Computed values

[r2SCAN+rVV10] pristine (001) facet of m-HfO2, surface Hf atom (bonded to 4 O, and to O of the adsorbate; 0.8 Å below the adsorbate-free surface's top heavy atom) beside intact adsorbed HCOOH, at a coverage of 0.95/nm² (remark: the surface is metastable, as it has a lower form; at best metastable, as a reacted form is lower; a bond of the surface opens): distance from Hf to its nearest bonded O neighbour = 1.92 Å, longest Hf–O bond length = 2.22 Å, hafnium–oxygen bond distance to the adsorbate = 1.99 Å